r²SCANh predicts that ZrGe11N16 in Pm, no. 6 has a calculated energy gap including spin-orbit interaction of 3.44 eV, a ρ of 5.24 g/cm^3 and a decomposition energy (negative if stable) of 49 meV per atom.

DFT (r2SCAN) gives the (0001) surface of Hf6ON2 in P-31m an electron work function of 4.4 eV.

DFT (r2SCAN) gives a neutral oxygen-site vacancy in bismuth tungsten oxide in C2/m, no. 12 (O-rich regime) a ΔEf of 3.8 eV.

DFT (r2SCAN) predicts that BaLaAgTe3 (barium lanthanum silver telluride) in Cmcm, no. 63 has a modulus of rigidity of 10 GPa and a modulus of elasticity in tension of 27 GPa.